Simulation summary

Crystal, Space group, System, Method, Remark, Result
baddeleyite-type HfO2, -, "Cu–C complex (Cu_i–C_O), charge 0, spin 1/2, on the O site with 4 Hf at a mean 2.20 Å, about C1 symmetry, nucleus: O with 3 Hf at 2.04 to 2.14 Å, 2.65 Å from the atom with the most spin", r²SCAN on HSE06 geometries, in a test radical the isotropic part was over 25% off the all-electron value, isotropic ¹⁷O hyperfine coupling a -11.2 MHz; axial ¹⁷O hyperfine coupling b (A∥ = a + 2b) -5.38 MHz
α-Al2O3, -, "Ge–Cl complex (Ge_Al–Cl_O), charge +1, spin 1/2, about C1 symmetry, nucleus: O with 1 Ge at 1.83 Å and 3 Al at 1.85 to 2.02 Å, 1.83 Å from the atom with the most spin", r²SCAN on HSE06 geometries, this charge is never the stable one; in a test radical the isotropic part was over 25% off the all-electron value, isotropic ¹⁷O hyperfine coupling a -109 MHz; axial ¹⁷O hyperfine coupling b (A∥ = a + 2b) -18.9 MHz
B1 MgO, -, "Ti–N complex (Ti_Mg–N_O), charge 0, spin 1/2, about C4v symmetry, nucleus: O with 5 Mg at 2.09 to 2.14 Å and 1 Ti at 2.13 Å, 2.13 Å from the atom with the most spin, mean of 4 alike", PBEsol on HSE06 geometries, -, isotropic ¹⁷O hyperfine coupling a 2.32 MHz; axial ¹⁷O hyperfine coupling b (A∥ = a + 2b) -4.08 MHz; quadrupole coupling eQVzz/h of ¹⁷O -0.66 MHz; net spin on the atom (in its Voronoi cell) 0.033 electrons
HfSiO4, I41/amd, "P on Si's site next to P on Si's site, charge +1, spin 1/2, about C1 symmetry, nucleus: O with 1 P at 1.68 Å and 2 Hf at 2.11 to 2.19 Å, 1.68 Å from the atom with the most spin", DD-PBE0 on HSE06 geometries, this charge is never the stable one, isotropic ¹⁷O hyperfine coupling a -153 MHz; axial ¹⁷O hyperfine coupling b (A∥ = a + 2b) -27.8 MHz; quadrupole coupling eQVzz/h of ¹⁷O -4.26 MHz; net spin on the atom (in its Voronoi cell) 0.174 electrons
ordered Hf0.5Zr0.5O2, "Pc, No. 7", "F–C complex (F_O–C_O), polar orthorhombic phase, Hf and Zr in alternate (001) planes, charge 0, spin 1/2, on the O site with 1 Hf and 2 Zr at a mean 2.11 Å and the O site with 2 Hf and 2 Zr at a mean 2.19 Å, about C1 symmetry, nucleus: O with 2 Hf at 2.07 to 2.12 Å and 1 Zr at 2.14 Å, 4.3 Å from the atom with the most spin", PBEsol on HSE06 geometries, this charge is never the stable one, isotropic ¹⁷O hyperfine coupling a -9.31 MHz; axial ¹⁷O hyperfine coupling b (A∥ = a + 2b) -3.60 MHz; quadrupole coupling eQVzz/h of ¹⁷O 1.56 MHz; net spin on the atom (in its Voronoi cell) 0.022 electrons
α-quartz SiO2, P3221, "Mg on Si's site next to interstitial Cu, charge +2, spin 3/2, about C1 symmetry, nucleus: O with 1 Si at 1.62 Å, 1 Mg at 1.91 Å and 1 Cu at 1.92 Å, 3.24 Å from the atom with the most spin", DD-PBE0 on HSE06 geometries, -, isotropic ¹⁷O hyperfine coupling a -15.3 MHz; axial ¹⁷O hyperfine coupling b (A∥ = a + 2b) -3.83 MHz; net spin on the atom (in its Voronoi cell) 0.064 electrons
monoclinic ZrO2, "P2_1/c, No. 14", "substitutional Se on the O site, charge +3, spin 1/2, on the O site with 3 Zr at a mean 2.09 Å, about C1 symmetry, nucleus: O with 1 Se at 2.04 Å and 3 Zr at 2.15 to 2.35 Å, 2.04 Å from the atom with the most spin", PBEsol on HSE06 geometries, this charge is never the stable one, isotropic ¹⁷O hyperfine coupling a -16.7 MHz; axial ¹⁷O hyperfine coupling b (A∥ = a + 2b) -15.6 MHz; quadrupole coupling eQVzz/h of ¹⁷O -4.66 MHz; net spin on the atom (in its Voronoi cell) 0.100 electrons
rutile GeO2, P42/mnm, "Al on Ge's site next to Ga on Ge's site, charge -1, spin 1/2, about Cs symmetry, nucleus: O with 3 Ge at 1.89 to 1.90 Å, 2.64 Å from the atom with the most spin, mean of 2 alike", r²SCAN on HSE06 geometries, in a test radical the isotropic part was over 25% off the all-electron value, isotropic ¹⁷O hyperfine coupling a -4.04 MHz; axial ¹⁷O hyperfine coupling b (A∥ = a + 2b) -5.72 MHz
cubic Y2O3, Ia-3, "Si on Y's site next to a vacancy of O, charge 0, spin 1/2, on the Y site with 6 O at a mean 2.28 Å, about C1 symmetry, nucleus: O with 4 Y at 2.24 to 2.31 Å, 3.48 Å from the atom with the most spin", DD-PBE0 on HSE06 geometries, this charge is never the stable one, isotropic ¹⁷O hyperfine coupling a -11.0 MHz; axial ¹⁷O hyperfine coupling b (A∥ = a + 2b) -2.88 MHz; quadrupole coupling eQVzz/h of ¹⁷O -0.76 MHz; net spin on the atom (in its Voronoi cell) 0.036 electrons
beta-Ga2O3, "C2/m, No. 12", "Li–Ca complex (Li_Ga–Ca_Ga), charge -2, spin 1/2, on the Ga site with 4 O at a mean 1.84 Å and the Ga site with 6 O at a mean 2.00 Å, about C1 symmetry, nucleus: O with 2 Ga at 1.78 to 1.84 Å and 1 Li at 1.84 Å, 2.66 Å from the atom with the most spin", r²SCAN on HSE06 geometries, in a test radical the isotropic part was over 25% off the all-electron value, isotropic ¹⁷O hyperfine coupling a -17.8 MHz; axial ¹⁷O hyperfine coupling b (A∥ = a + 2b) -15.1 MHz